compound	space group	method	ΔE_mix vs. P4/mmm TiCuAl2 and P4/mmm TiPtAl2 [meV per atom]
Ti4Cu3PtAl8	I4/mmm	DFT-PBEsol	-14.25